Calculated properties

1. amorphous SiO2 with 4.1 OH per nm², etch step (*O)SiF3 + HF(g) + HF(g) → *OH + HF(g) + SiF4(g) (HF breaking the last Si-O back bond, with a second HF as the proton's relay; once the site has reacted with 2 HF), at a site where one Si atom starts bonded to F at 1.56, F at 1.57, F at 1.57, O at 1.60 Å, 1.45 nm² cell: r2SCAN+rVV10 (remark: one patch of a glass that a learned potential made; one site of one small amorphous model; the surface is metastable, as it has a lower form) length of the new O-H bond in the product 0.97 Å